Relaxed structures from a DFT study of Li on Cd's site in Mg3CdTe4 (P-43m)

They can include metastable forms and reference structures, such as a clean host or a free molecule. Learned potentials proposed many of the starting structures, and made any amorphous part.

A periodic cell (5 Cd, 1 Li, 18 Mg and 24 Te atoms, charge +1), relaxed in DD-RSH-CAM:
48
Lattice="6.4584 -6.4584 6.4584 6.4584 -6.4584 -6.4584 6.4584 12.9167 0" pbc="T T T"
Te 11.235 -1.672 -4.853
Te 8.134 1.667 -4.85
Te 7.443 -5.472 -4.562
Te 11.938 5.475 -4.558
Mg 9.689 0.001 -3.243
Mg 9.617 -6.603 -3.069
Mg 6.316 -3.302 -3.068
Mg 13.064 3.299 -3.068
Mg 9.759 6.604 -3.069
Te 11.24 -4.831 -1.664
Te 8.104 -1.674 -1.689
Te 14.484 -1.589 -1.739
Te 4.891 1.586 -1.735
Te 11.276 1.673 -1.689
Te 8.138 4.827 -1.667
Te 8.157 -8.155 -1.355
Te 4.765 -4.764 -1.355
Mg 15.855 -3.517 -0.432
Mg 3.509 3.505 -0.428
Cd 12.882 -6.442 0.014
Mg 9.673 -3.24 -0.011
Cd 6.482 -0.035 -0.016
Cd 12.895 0.029 -0.017
Mg 9.704 3.236 -0.011
Cd 6.491 6.432 0.01
Mg 9.809 -9.805 0.088
Cd 6.46 -6.461 0.138
Mg 9.567 9.8 0.087
Te 11.281 -1.64 1.593
Te 4.777 -1.55 1.647
Te 14.597 1.547 1.648
Te 8.093 1.64 1.593
Te 11.359 -8.131 1.667
Te 8.121 -4.78 1.676
Te 11.254 4.778 1.677
Te 8.012 8.127 1.66
Mg 9.686 -0.001 3.148
Mg 9.675 -6.517 3.18
Mg 6.377 -3.228 3.176
Mg 12.948 -3.181 3.178
Mg 6.424 3.18 3.176
Mg 12.998 3.226 3.179
Mg 9.697 6.516 3.175
Te 8.027 -1.581 4.748
Te 11.346 1.577 4.749
Te 8.113 -8.111 4.757
Te 11.258 8.111 4.751
Li 12.9 6.447 5.912

A periodic cell (5 Cd, 1 Li, 18 Mg and 24 Te atoms, net moment 1 μB), relaxed in DD-RSH-CAM with forces of up to 0.13 eV/Å left:
48
Lattice="6.4584 -6.4584 6.4584 6.4584 -6.4584 -6.4584 6.4584 12.9167 0" pbc="T T T"
Te 8.061 -4.865 -4.79
Te 11.246 -1.669 -4.832
Te 8.128 1.663 -4.833
Te 11.32 4.873 -4.792
Mg 9.699 -6.483 -3.221
Mg 6.422 -3.237 -3.231
Mg 9.688 0 -3.228
Mg 12.944 3.235 -3.233
Mg 9.674 6.478 -3.224
Te 14.567 -1.621 -1.665
Te 4.81 1.611 -1.665
Te 8.102 -8.098 -1.625
Te 11.285 -4.817 -1.644
Te 8.093 -1.649 -1.65
Te 11.287 1.642 -1.646
Te 8.089 4.808 -1.647
Te 11.267 8.096 -1.623
Mg 9.728 -9.716 -0.048
Cd 12.941 -6.462 -0.017
Mg 9.684 -3.238 0.001
Mg 16.189 -3.18 -0.028
Cd 6.431 -0.018 -0.008
Cd 12.948 0.006 -0.007
Mg 3.192 3.181 -0.037
Mg 9.692 3.231 0
Cd 6.44 6.454 -0.02
Cd 12.914 6.456 -0.006
Mg 9.642 9.715 -0.047
Te 11.286 -8.088 1.615
Te 8.093 -4.824 1.63
Te 4.809 -1.658 1.627
Te 11.288 -1.629 1.62
Te 8.086 1.625 1.618
Te 14.563 1.657 1.627
Te 11.276 4.822 1.632
Te 8.084 8.087 1.615
Mg 9.645 -6.508 3.222
Mg 6.415 -3.276 3.235
Mg 12.903 -3.238 3.218
Mg 9.688 0 3.216
Mg 6.471 3.229 3.222
Mg 12.955 3.274 3.236
Mg 9.725 6.509 3.224
Te 8.091 -1.651 4.794
Te 11.285 1.648 4.799
Te 8.05 -8.04 4.863
Te 11.321 8.043 4.862
Li 6.457 -6.457 6.368

A periodic cell (5 Cd, 1 Li, 18 Mg and 24 Te atoms, charge -1), relaxed in DD-RSH-CAM:
48
Lattice="6.4584 -6.4584 6.4584 6.4584 -6.4584 -6.4584 6.4584 12.9167 0" pbc="T T T"
Li 12.918 6.45 -6.445
Te 8.048 -4.858 -4.856
Te 11.321 4.856 -4.858
Te 11.278 -1.634 -4.828
Te 8.095 1.634 -4.822
Mg 9.643 -6.423 -3.257
Mg 6.49 -3.259 -3.257
Mg 12.886 3.264 -3.258
Mg 9.73 6.427 -3.26
Mg 12.912 -3.221 -3.222
Mg 9.69 0.001 -3.224
Mg 6.455 3.221 -3.222
Te 4.817 -4.813 -1.64
Te 11.277 -4.826 -1.636
Te 8.092 -1.635 -1.634
Te 14.575 -1.642 -1.648
Te 4.791 1.641 -1.648
Te 11.285 1.64 -1.633
Te 8.098 4.825 -1.643
Te 14.558 4.815 -1.637
Mg 9.723 -9.723 -0.046
Cd 6.458 -6.456 -0.004
Cd 12.914 -6.483 0.002
Mg 3.193 -3.194 -0.049
Mg 9.68 -3.237 0.004
Mg 16.178 -3.197 0.043
Cd 6.427 0.002 -0.004
Cd 12.946 0.001 -0.001
Mg 3.189 3.196 0.044
Mg 9.693 3.24 0.003
Cd 6.461 6.481 -0.006
Te 11.271 -8.108 1.643
Te 4.799 -1.638 1.641
Te 11.281 -1.637 1.637
Te 8.089 1.641 1.636
Te 14.571 1.643 1.644
Te 8.1 8.11 1.638
Te 8.092 -4.814 1.653
Te 11.275 4.823 1.651
Mg 9.681 -0.002 3.235
Mg 9.645 -6.511 3.251
Mg 6.399 -3.258 3.253
Mg 12.961 3.259 3.252
Mg 9.721 6.515 3.254
Te 8.097 -1.656 4.811
Te 11.268 1.652 4.81
Te 4.872 -4.871 4.867
Te 14.499 4.867 4.861

A periodic cell (5 Cd, 1 Li, 18 Mg and 24 Te atoms, net moment 1 μB), relaxed in DD-RSH-CAM:
48
Lattice="6.4584 -6.4584 6.4584 6.4584 -6.4584 -6.4584 6.4584 12.9167 0" pbc="T T T"
Te 8.083 -4.889 -4.889
Te 11.337 4.833 -4.883
Te 11.285 -1.625 -4.815
Te 8.083 1.632 -4.803
Mg 6.52 -3.276 -3.275
Mg 9.736 6.408 -3.271
Mg 9.659 -6.425 -3.236
Mg 12.903 -3.223 -3.212
Mg 9.698 0.011 -3.219
Mg 6.458 3.241 -3.224
Mg 12.883 3.262 -3.236
Te 4.834 -4.827 -1.664
Te 8.095 -1.64 -1.653
Te 8.102 -8.1 -1.639
Te 11.27 -4.82 -1.62
Te 14.546 -1.64 -1.618
Te 11.28 1.649 -1.619
Te 4.825 1.667 -1.615
Te 8.103 4.833 -1.649
Mg 16.173 3.194 -0.058
Cd 6.472 -6.473 -0.004
Cd 12.909 -6.46 0.011
Mg 9.683 -3.21 0.001
Mg 16.14 -3.208 0.05
Cd 6.464 -0.008 -0.013
Cd 12.912 0.001 0.013
Mg 3.206 3.228 0.047
Mg 9.666 3.232 0.001
Cd 6.464 6.455 -0.011
Mg 3.309 -3.306 0.091
Li 19.207 0.155 0.146
Te 8.069 -4.789 1.633
Te 8.078 1.643 1.643
Te 11.24 4.851 1.631
Te 11.266 -8.13 1.65
Te 4.829 -1.615 1.656
Te 11.267 -1.626 1.655
Te 14.576 1.653 1.658
Te 8.072 8.093 1.653
Mg 9.751 -6.354 3.161
Mg 9.653 -0.003 3.241
Mg 12.791 3.165 3.167
Mg 6.418 -3.235 3.273
Mg 9.676 6.492 3.273
Te 14.74 4.627 4.627
Te 8.084 -1.644 4.841
Te 11.238 1.626 4.846
Te 11.325 8.039 4.84

A periodic cell (5 Cd, 1 Li, 18 Mg and 24 Te atoms, charge +3), relaxed in DD-RSH-CAM:
48
Lattice="6.4584 -6.4584 6.4584 6.4584 -6.4584 -6.4584 6.4584 12.9167 0" pbc="T T T"
Te 11.248 -1.667 -4.838
Te 8.133 1.659 -4.841
Te 7.403 -5.537 -4.672
Te 11.884 5.429 -4.649
Mg 9.688 -0.005 -3.246
Mg 9.621 -6.55 -3.113
Mg 6.377 -3.34 -3.111
Mg 12.984 3.304 -3.068
Mg 9.765 6.531 -3.08
Te 11.232 -4.842 -1.661
Te 8.101 -1.692 -1.702
Te 14.469 -1.579 -1.688
Te 4.909 1.571 -1.702
Te 11.263 1.659 -1.676
Te 8.141 4.833 -1.64
Te 8.102 -8.095 -1.399
Te 4.813 -4.81 -1.377
Mg 15.858 -3.5 -0.392
Mg 3.539 3.516 -0.416
Cd 12.883 -6.411 0.019
Mg 9.719 -3.201 -0.023
Cd 6.553 -0.031 0.001
Cd 12.842 0.027 0.018
Mg 9.677 3.196 -0.014
Cd 6.508 6.409 0.041
Mg 9.738 -9.731 0.101
Mg 9.61 9.74 0.069
Cd 6.481 -6.448 0.192
Te 4.76 -1.545 1.619
Te 8.098 1.643 1.637
Te 11.376 -8.148 1.656
Te 8.158 -4.771 1.688
Te 11.284 -1.644 1.652
Te 14.629 1.556 1.668
Te 11.241 4.773 1.688
Te 8.025 8.172 1.685
Mg 6.429 -3.18 3.149
Mg 9.754 -6.495 3.182
Mg 12.974 -3.192 3.199
Mg 9.695 0.005 3.18
Mg 6.412 3.185 3.197
Mg 13.003 3.204 3.189
Mg 9.633 6.453 3.192
Te 4.712 -4.688 4.696
Te 8.156 -8.107 4.756
Te 8.03 -1.578 4.774
Te 11.366 1.605 4.781
Li 12.786 6.402 5.757

A periodic cell (5 Cd, 1 Li, 18 Mg and 24 Te atoms, charge +3), relaxed in DD-RSH-CAM with forces of up to 0.11 eV/Å left:
48
Lattice="6.4584 -6.4584 6.4584 6.4584 -6.4584 -6.4584 6.4584 12.9167 0" pbc="T T T"
Te 7.316 -5.672 -4.945
Te 11.318 -1.635 -4.774
Te 8.094 1.63 -4.786
Te 11.775 5.331 -4.693
Mg 9.583 -6.558 -3.197
Mg 6.404 -3.35 -3.215
Mg 12.904 -3.293 -3.215
Mg 9.687 -0.019 -3.215
Mg 12.985 3.275 -3.09
Mg 9.734 6.57 -3.085
Te 11.025 -11.023 -1.869
Te 11.191 -4.853 -1.693
Te 1.864 -1.738 -1.743
Te 8.111 -1.734 -1.724
Te 11.269 1.666 -1.667
Te 14.465 -1.588 -1.59
Te 4.948 1.619 -1.647
Te 8.17 4.831 -1.635
Te 8.086 -8.076 -1.481
Te 4.857 -4.793 -1.492
Mg 3.626 3.604 -0.389
Mg 15.845 -3.515 -0.295
Cd 12.856 -6.386 0.001
Mg 9.714 -3.217 -0.014
Cd 6.614 -0.026 -0.026
Mg 9.704 3.212 0.011
Mg 9.651 -9.625 0.141
Cd 6.479 -6.419 0.13
Mg 3.334 -3.236 0.148
Cd 12.848 0.092 0.07
Cd 6.585 6.397 0.087
Te 11.282 -1.628 1.648
Te 4.838 -1.506 1.625
Te 11.356 -8.116 1.66
Te 8.14 -4.77 1.679
Te 8.136 1.646 1.663
Te 11.278 4.815 1.67
Te 8.124 8.166 1.731
Te 14.578 1.674 1.755
Mg 6.505 -3.113 3.136
Mg 9.826 -6.351 3.154
Mg 12.964 -3.163 3.21
Mg 9.705 0 3.221
Mg 12.782 3.174 3.237
Mg 9.606 6.332 3.2
Te 8.047 -1.58 4.837
Te 11.345 1.561 4.908
Li 12.507 6.096 5.658

A periodic cell (5 Cd, 1 Li, 18 Mg and 24 Te atoms, charge +2, net moment 1 μB), relaxed in DD-RSH-CAM:
48
Lattice="6.4584 -6.4584 6.4584 6.4584 -6.4584 -6.4584 6.4584 12.9167 0" pbc="T T T"
Te 11.232 -1.67 -4.853
Te 8.138 1.667 -4.847
Te 7.444 -5.474 -4.565
Te 11.937 5.474 -4.558
Mg 9.689 -0.001 -3.248
Mg 9.625 -6.572 -3.06
Mg 6.347 -3.302 -3.059
Mg 13.033 3.29 -3.056
Mg 9.764 6.581 -3.057
Te 11.253 -4.83 -1.661
Te 8.104 -1.668 -1.683
Te 14.482 -1.594 -1.737
Te 4.881 1.582 -1.738
Te 11.273 1.662 -1.68
Te 8.131 4.831 -1.663
Te 8.162 -8.155 -1.345
Te 4.754 -4.742 -1.327
Mg 15.852 -3.519 -0.427
Mg 3.512 3.509 -0.426
Cd 12.898 -6.431 0.015
Mg 9.71 -3.211 -0.031
Cd 6.493 -0.028 -0.019
Cd 12.888 0.016 -0.018
Mg 9.675 3.208 -0.029
Cd 6.479 6.424 0.011
Mg 9.821 -9.808 0.117
Mg 9.544 9.816 0.114
Cd 12.917 6.443 0.151
Te 11.288 -1.64 1.604
Te 14.608 1.534 1.645
Te 8.085 1.639 1.599
Te 11.38 -8.141 1.664
Te 8.138 -4.768 1.653
Te 4.764 -1.541 1.65
Te 11.242 4.766 1.658
Te 8.001 8.136 1.666
Mg 9.688 0.001 3.14
Mg 9.706 -6.533 3.169
Mg 6.4 -3.203 3.165
Mg 12.954 -3.188 3.176
Mg 6.418 3.185 3.17
Mg 13.002 3.193 3.167
Mg 9.667 6.488 3.166
Te 8.032 -1.579 4.744
Te 11.345 1.582 4.745
Te 14.552 4.818 4.735
Te 11.234 8.132 4.718
Li 12.894 6.456 5.92

A periodic cell (6 Cd, 18 Mg and 24 Te atoms), relaxed in DD-RSH-CAM with forces of up to 0.11 eV/Å left:
48
Lattice="6.4584 -6.4584 6.4584 6.4584 -6.4584 -6.4584 6.4584 12.9167 0" pbc="T T T"
Te 8.101 -4.815 -4.839
Te 11.282 -1.637 -4.827
Te 8.096 1.633 -4.828
Te 11.263 4.819 -4.833
Mg 9.674 -6.456 -3.238
Mg 6.467 -3.232 -3.237
Mg 12.899 -3.239 -3.231
Mg 9.689 -0.003 -3.24
Mg 6.477 3.239 -3.237
Mg 12.893 3.239 -3.233
Mg 9.695 6.461 -3.232
Te 4.833 -4.825 -1.635
Te 11.266 -4.83 -1.634
Te 14.54 -1.65 -1.636
Te 1.642 -1.637 -1.632
Te 8.104 -1.643 -1.643
Te 4.838 1.646 -1.645
Te 11.269 1.639 -1.637
Te 17.722 1.644 -1.631
Te 8.105 4.83 -1.634
Te 14.534 4.831 -1.64
Cd 6.457 -6.457 0.033
Cd 12.903 -6.473 0.004
Mg 3.239 -3.225 -0.002
Mg 9.685 -3.232 0.005
Mg 16.149 -3.223 0.004
Cd 6.468 -0.001 -0.009
Cd 12.916 0.003 -0.001
Mg 3.241 3.235 -0.02
Mg 9.69 3.236 0.006
Mg 16.126 3.234 -0.001
Cd 6.478 6.473 0.016
Te 11.266 -8.103 1.643
Te 4.824 -1.63 1.635
Te 11.277 -1.637 1.64
Te 8.097 1.639 1.64
Te 14.546 1.637 1.64
Te 8.101 8.113 1.649
Te 8.096 -4.814 1.659
Te 11.27 4.822 1.66
Mg 9.695 -6.455 3.243
Mg 6.443 -3.224 3.24
Mg 9.689 0.003 3.233
Mg 12.919 3.229 3.245
Mg 9.67 6.46 3.249
Te 8.091 -1.635 4.817
Te 11.282 1.635 4.83
Cd 12.909 6.459 6.453
